Calculated properties

Task: estimate the PET-OMat-S (machine-learned potential) result for LiAu2SbS4 in I-4 (remark: without LO-TO splitting).
Answer: highest zone-center phonon 334 cm⁻¹

Q: What does PET-MAD-S 1.6 (machine-learned potential) give for HgKF in P4/nmm, no. 129?
A: The lowest optical phonon at the zone centre (negative if imaginary) is 16.80 cm⁻¹.

Q: What does HSE12 give for Pb2SnSTeSe in C2?
A: The volume is 29.7 Å³ per atom.

Task: estimate the r2SCAN+rVV10 result for HgK4Sb2 in R-3m, no. 166 (remark: doubtful: it includes the strain energy of another functional's geometry).
Answer: formation energy -0.54 eV per atom